First-principles data

Compound & Symmetry & Case & Functional & Remark & Result \\
\hline
SiC & F-43m & under a constant hydrostatic tension of 2 GPa, in tension along [100], other stresses relaxed, stress and strain counted from the hydrostatic state & HSE06 on r2SCAN geometries & on a coarse k-mesh that may miss the band edges & Eg at σ_max(r2SCAN) 0.17 eV \\
hexagonal Laves phase YOs2 & - & - & r2SCAN + spin-orbit coupling + Boltzmann transport & the same calculation in r2SCAN missed its lab check; the phonons aren't converged; the lattice has imaginary phonons at 295 K in one or more functionals; the mean free path is too short for Boltzmann transport to be reliable & electrical resistivity due to phonon scattering at 673 K, current along a 311 μΩ-cm; ρc(673 K), phonon-limited 181 μΩ-cm; phonon-limited electrical resistivity at 673 K, averaged over directions 251 μΩ-cm \\
Ru & P63/mmc & cleavage through a sheet of interstitial H in the (0001) plane, 7.9 H per nm² or 1 per 2 primitive cells of the plane, neutral cell, cut between atomic planes 2.13 Å apart & r²SCAN & - & change in relaxed work of separation per H atom (bulk-to-surface segregation energy, negative if embrittling) -0.99 eV; relative shift of the relaxed separation work from the pure-crystal value -21.8 % \\
ordinary bond between two Si atoms near the boundary between SiO2 and Si0.5Ge0.5(001) epitaxially strained to Si & - & 1.6 Å into the Si0.5Ge0.5 from interface 1, total charge 0, reaction: Si-Si + HCl → Si-Cl + H-Si & HSE & one path at one site in one model; more than one step, with one saddle converged; not checked against measurements & ETS − EIS 1.44 eV; reverse energy barrier 0.91 eV \\
fluorine interstitial close to the amorphous HfO2/amorphous InGaZn4O7 interface & - & 0.4 Å from interface 2 on the amorphous InGaZn4O7 side, Fermi level at the a-InGaZn4O7 VBM, F2 molecules as reference, 2 Hf neighbours (q = +1), 1 Hf neighbours (q = -1) & HSE & one site in one model; its depth differs with its charge; not checked against measurements & formation energy of the -1 charge state 0.33 eV \\
amorphous-phase InGaZnO4 & - & O atom (bonded to 1 In and 3 Zn; 2.86 Å from the defect) at an O vacancy holding one H (charge -1; as H on metal; the missing O was bonded to 1 Ga and 3 Zn; nearest metals Zn at 1.6 Å, Zn at 1.8 Å, Ga at 1.9 Å, Zn at 2.0 Å and In at 3.4 Å) & r²SCAN & not checked against measurements; a learned potential made the glass; metals trap two of the electrons, and in HSE06 such forms are almost never as stable as charge +1; without the cell's charged background, about 0.2 eV higher per unit of positive charge; with the core hole its sign may differ & O 1s BE shift (initial state only) vs. mean O BE of the defect-free film 0.16 eV; initial-state O 1s core-level binding energy shift relative to the same atom in the defect-free structure 0.08 eV \\
amorphous oxide of In and Zn in the atomic ratio 1:1 & - & O atom (bonded to 2 In and 2 Zn at 2.02 to 2.17 Å), sample 5, generated by quenching, no defect introduced & r²SCAN & such values missed their lab check; a learned potential made the glass & ¹⁷O NMR quadrupolar coupling parameter C_Q 2.10 MHz; asymmetry parameter η of the electric field gradient tensor 0.57 \\
vitreous CaMgSi2O6 & - & reaction Si-O + HF → Si-F + H-O of one molecule with one Si-O bond, for cleavage of one typical Si–O bond of length 1.67 Å, Si center bound to 4 O, departing O bound to 2 Si and 1 Ca, angles at O of 88° and 111° to the bond & r2SCAN+rVV10 & a learned potential made the glass; other bonds change too & zero-point contribution to the precursor-state energy (referenced to the gas-phase molecule and pristine glass) 0.05 eV; change in zero-point energy on reaction (from the free molecule and the empty glass) 0.12 eV \\
Al-Zr compound Al3Zr & I4/mmm, no. 139 & isolated [100] wire in vacuum, 1.15 nm in diameter,, D0₂₃-type, 24 atoms per period along the axis, Al18Zr6 & PBEsol on rescaled r2SCAN geometries & functionals differ widely on its moments & Fermi-level DOS per atom 0.815 states/(eV atom) \\
(111)-oriented β-PbF2 surface & - & ligand transfer F* + SiHCl(CH3)2 → Cl* + SiHF(CH3)2, which hands Cl to a top Pb atom (originally bonded to 7 F), periodic surface cell, 1.35 nm² in area & RPBE//r2SCAN+rVV10 & not checked against measurements & energy of the most stable bound state found, relative to the separated reactants 0.43 eV \\
first intermediate in the aqueous cleavage of the Ge-O bond of Ge(OH)3-OSiH3 (a cluster model of SiGe's oxide) by H3PO4 & - & 4 further explicit waters, etchant at 1 mol/L, associative path; at this point: adduct & ωB97M-V/SMD//B3LYP-D4 & - & Ge-O Wiberg bond order (bond to the leaving group) 0.60; intrinsic atomic orbital (IAO) charge on the Ge center 1.73 e; net atomic charge of the leaving O from IAO population analysis -1.01 e \\
amorphous oxide of Ga and Zn in the atomic ratio 5:1 & - & H atom (neighbours Zn at 1.70 Å (which has 3 O), Ga at 1.73 Å (4 O); nearest O at 2.35 and 2.50 Å) at interstitial H (charge -1; as H on metal; nearest metals Zn at 1.7 Å, Ga at 1.7 Å, Ga at 2.6 Å, Ga at 2.6 Å and Ga at 3.3 Å) & HSE06 on r2SCAN geometries & such values missed their lab check, which had only other elements; a learned potential made the glass; usually not the lowest form at this charge & ²H quadrupole coupling constant C_Q 0.057 MHz; asymmetry parameter η of the electric field gradient tensor 0.42 \\